First-principles data

Mo4N5 (C2/m) was studied in r2SCAN, where its theoretical density equals 8.23 g/cm3, its E_coh per atom equals 5.69 eV/atom and its electronic density of states at the Fermi level N(EF) equals 0.20 per eV per atom. Within r2SCAN, Zr4Ba4O11 (P4/mmm) is found to have a theoretical density of 6.09 g/cm3, an energy relative to competing phases of 34 meV per atom, an E_coh per atom of 6.71 eV/atom and an electronic density of states at the Fermi level N(EF) of 0.13 per eV per atom.